crystal; space group; functional; shear modulus [GPa]; Young's modulus E [GPa]
BeLaB₃O₇; Pc, #7; r²SCAN; 125; 304
LaNiAl2; Cmmm; GGA-PBEsol; 42; 108